First-principles data

Y3RhPd2InSn2 (space group Amm2), (110) surface, 5.3 Å film by AM05 → work function φ 3.04 eV
MnAlB(0 1 0) surface (space group C2/m), slab thickness = 8.7 Å by r2SCAN+rVV10 → work function φ 4.67 eV